DFT results

DFT (r2SCAN) run on Hg2Ge2AsP3 (C2) finished: density = 6.42 g/cm³, energy relative to competing phases = 22 meV atom⁻¹, atomization energy per atom = 2.72 eV atom⁻¹
DFT (r2SCAN) run on K3Mg2H7 (I4/mmm) finished: density = 1.67 g/cm³, energy relative to competing phases = 0 meV atom⁻¹, atomization energy per atom = 2.22 eV atom⁻¹
DFT (r2SCAN) run on Sc2V2C3 (P4/mmm) finished: density = 4.48 g/cm³, energy relative to competing phases = 310 meV atom⁻¹, atomization energy per atom = 6.10 eV atom⁻¹, electronic DOS g(E_F) = 0.29 per eV per atom
DFT (r2SCAN) run on LiCa2 (P4/nmm) finished: density = 1.34 g/cm³, energy relative to competing phases = 18 meV atom⁻¹, atomization energy per atom = 1.91 eV atom⁻¹, electronic DOS g(E_F) = 0.96 per eV per atom